First-principles data

With r2SCAN meta-GGA, we obtain for a (001)-oriented surface of brannerite-type magnesium metavanadate (O termination above V) an outward displacement of the outermost O atoms relative to the slab centre of 0.09 Å.